crystal	space group	functional	remark	κL,max/κL,min (HSE06, 300 K)	lowest principal lattice thermal conductivity κ_lat at T = 300 K with the HSE06 hybrid functional [W/(m·K)]	mean phonon thermal conductivity at 300 K from Boltzmann transport with the HSE06 hybrid functional [W/(m·K)]
Cu₅ZnO₈	I4̄m2	Boltzmann equation in the hybrid HSE06	without scattering by spins	1.3	9.01	10.87